First-principles data

near-interface Si vacancy, HfO₂/SiO₂ on (110) Si, 0.8 Å into the Si from interface 1, the upper (110) face of Si against SiO2, at a site bonded to 1 O + 3 Si, Fermi level at the VBM of Si, against Si by HSE06 (remark: one site in one model; includes a wider rearrangement of the stack; not checked against measurements) => formation energy (charge +1) 2.18 eV, formation energy (charge 0) 1.90 eV, formation energy (charge -2) 4.70 eV
amorphous In-Zn oxide (In:Zn = 2:1), Zn atom (bonded to 4 O; to 5 O without the defect; 3.70 Å from the defect) at an O vacancy holding two H (charge +2; as one H on metal and a hydroxyl; the missing O was bonded to 4 In; nearest metals In at 2.1 Å, In at 2.3 Å, In at 2.3 Å, In at 2.7 Å and Zn at 3.7 Å) by r2SCAN (remark: such values missed their lab check; a learned potential made the glass) => quadrupole coupling C_Q of ⁶⁷Zn 33.3 MHz, field-gradient asymmetry η 0.42